Calculated properties

monoclinic tantalum niobium oxide (TaNbO<sub>5</sub>) [Cm]; r2SCAN; total energy minus that of the C2/m configuration in which 0% of pairs are unlike 1.827 meV/atom